Computed values

formula; space group; method; remark; reaction energy for loss of solid sulfur [eV per S atom]
Ac1 P1 S4 Th2; Pna2₁; r2SCAN+rVV10; the crystal is unstable; 1.30